Simulation summary

NiNb3Se6 (10-10) surface (space group P6_322), terminated by half a plane of Nb2Se4, with NiNb2Se4 beneath / r2SCAN / outward displacement of the outermost Nb atoms relative to the slab centre -1.57 Å
ordered W0.5Mo0.5O3 (space group Amm2), O interstitial (O_i) / r2SCAN with HSE06 band edges / trap level E_t − E_v (4+/3+) 0.26 eV / trap depth E_c − E_t (4+/3+) 2.46 eV / trap level E_t − E_v (+/0) 1.32 eV / trap depth E_c − E_t (+/0) 1.40 eV / trap level E_t − E_v (0/2-) 2.01 eV / trap depth E_c − E_t (0/2-) 0.72 eV